First-principles data

- baddeleyite (ZrO₂), nearest-neighbor v(O)–Ga(Zr) pair, charge -1, on the O site with 3 Zr at 2.05 to 2.16 Å, atom: Zr with 6 O at 2.00 to 2.26 Å, 2.2 Å from the defect: r²SCAN ΔSCF (remark: such values missed their lab check, which had only other elements) Zr 3d BE shift vs. pristine crystal -0.45 eV, initial-state contribution to the Zr 3d core-level shift relative to the perfect crystal -0.24 eV, screening contribution to the Zr 3d binding-energy shift with respect to the pristine crystal -0.21 eV
- HfZrO4 in Pc, vacancy of O next to interstitial H, polar orthorhombic phase, Hf and Zr in alternate (001) planes, charge +1, on the O site with 2 Hf at 2.04 to 2.14 Å and 1 Zr at 2.17 Å, atom: Zr with 6 O at 2.03 to 2.23 Å and 1 H at 2.26 Å, 2.3 Å from the defect: PBEsol ΔSCF on r²SCAN geometries (remark: such values missed their lab check, which had only other elements; the H fills the vacancy) Zr 3d BE shift vs. pristine crystal 0.13 eV